First-principles data

r2SCAN predicts that the hydrogen-arsenic pair (H_{i}–As_{B}) in cubic BAs (charge state -1) (remark: such values missed their lab check; one k-point can split like atoms by about 0.3 eV) has an As 3d binding energy shift relative to defect-free bulk in the initial-state approximation (single atom 0.8 Å from the defect centre) of -0.62 eV, an As 3d BE(defective) − BE(pristine), initial state only, 2-atom mean for the lower-valued of 2 kinds of site at 2.4 Å from the defect centre of -0.48 eV, an initial-state ΔEB(As 3d) w.r.t. perfect crystal (one atom at r = 2.4 Å from defect center, higher-valued of 2 site types at this r) of -0.31 eV, an As 3d binding energy shift relative to defect-free bulk in the initial-state approximation (single atom 3.0 Å from the defect centre) of -0.27 eV, an As 3d binding-energy shift from the defect-free crystal in the initial-state approximation (average of 2 atoms 3.1 Å from the defect center) of -0.25 eV and an As 3d binding energy shift relative to defect-free bulk in the initial-state approximation (single atom 3.4 Å from the defect centre) of -0.92 eV.